DFT results

DFT-r2SCAN gives vanadium incorporated on the Si sublattice adjacent to interstitial H in 4H-SiC (4H polytype, charge -1, nearly C3v symmetry) a bond length H-V (at the defect) of 1.670 Å and a net spin moment of 1 μB.